DFT results

r2SCAN meta-GGA run on Ti3ZrC2S2 in P3m1, No. 156 finished: lowest optical phonon at the zone centre (negative if imaginary) = 130.9 cm⁻¹
PET-OMAD-S (machine-learned potential) run on CuLa2Si in R3m, No. 160 (remark: doubtful: it relaxed to a cell whose proportions differ from the given one's by over 8%) finished: lowest optical phonon at the zone centre (negative if imaginary) = 93.43 cm⁻¹
DFT (PBEsol) run on SrCuMnGe2 in I-4m2 finished: lowest optical phonon at the zone centre (negative if imaginary) = 82.67 cm⁻¹
DFT (PBEsol) run on In2Ni4Sr in I4/mcm, No. 140 finished: lowest optical phonon at the zone centre (negative if imaginary) = 64.18 cm⁻¹
DFT (PBEsol) run on HfLi2Na2O4 in C2/m, No. 12 finished: lowest optical phonon at the zone centre (negative if imaginary) = 140.3 cm⁻¹, mean electronic relative permittivity = 3.223, long-wavelength refractive index (mean over directions) = 1.795
MACE-MPA-0 (machine-learned potential) run on Cu2ZnBr4 in I-42m finished: lowest optical phonon at the zone centre (negative if imaginary) = 44.18 cm⁻¹
MEAM (force field) run on AlPt8 in I4/mmm, No. 139 finished: lowest optical phonon at the zone centre (negative if imaginary) = 102.2 cm⁻¹
SevenNet-l3i5 (machine-learned potential) run on Fe4Ge in I4/m, No. 87 (remark: doubtful: it relaxed to a cell whose proportions differ from the given one's by over 8%) finished: lowest optical phonon at the zone centre (negative if imaginary) = 123.6 cm⁻¹
EAM (force field) run on NiPd4Fe4 in I4/mmm, No. 139 finished: lowest optical phonon at the zone centre (negative if imaginary) = 100.4 cm⁻¹
DFT (PBEsol) run on Cu4Ni2Y in I4/mmm, No. 139 finished: lowest optical phonon at the zone centre (negative if imaginary) = 107.5 cm⁻¹
PET-OMat-S (machine-learned potential) run on CrGe2 in Pnma, No. 62 finished: lowest optical phonon at the zone centre (negative if imaginary) = 104.7 cm⁻¹
DFT (PBEsol) run on scandium niobate (ScNbO4) in C2/c, No. 15 finished: lowest optical phonon at the zone centre (negative if imaginary) = 110.0 cm⁻¹
PET-OMAD-S (machine-learned potential) run on AlZn2Mg2 in P4/mbm, No. 127 finished: lowest optical phonon at the zone centre (negative if imaginary) = 83.33 cm⁻¹
DFT (PBEsol) run on MgZrSe2 in P63/mmc finished: lowest optical phonon at the zone centre (negative if imaginary) = 66.65 cm⁻¹
DFT (PBEsol) run on IrSbP in P2_1/c, No. 14 finished: lowest optical phonon at the zone centre (negative if imaginary) = 97.36 cm⁻¹
MACE-MPA-0 (machine-learned potential) run on BiSnAuNi in P3m1, No. 156 finished: lowest optical phonon at the zone centre (negative if imaginary) = 74.52 cm⁻¹